PBEsol predicts that AlB2-type CaSi$_2$ (P6/mmm) has a mean density of states in a window of roughly ±0.2 eV centred on E$_F$ of 0.523 states/eV per atom and a Fermi-surface average of v$_F$ of 6.677 10⁵ m/s.
rev-vdW-DF2 gives cubic LiMgPtAs (F-43m) (with the lattice vectors of LiMgPtSb) a mean density of states in a window of roughly ±0.2 eV centred on E$_F$ of 0.195 states/eV per atom and a Fermi-surface average of v$_F$ of 5.929 10⁵ m/s.